According to AM05, Mg8Ag6AlGa (I4/mmm) (remark: doubtful: it includes the strain energy of another functional's geometry) has an energy relative to the composition-weighted average of Mg4Ag3Ga and Mg4Ag3Al in their P4/mmm forms of 1.795 meV atom⁻¹.